Computed values

Within LDA, spinel CuRh2S4 [Fd-3m, No. 227] (remark: doubtful: the average over energy may be far from the value at the Fermi level itself, and can even change the other way) is found to have an electronic DOS in a window of about ±0.4 eV centered on the Fermi energy of 0.496 states/eV per atom.
Within PBE, the (11-20) surface of NiAs-type PtBi [P63/mmc] (4.3 Å film) is found to have an electronic DOS in a window of about ±0.2 eV centered on the Fermi energy of 0.467 states/eV per atom.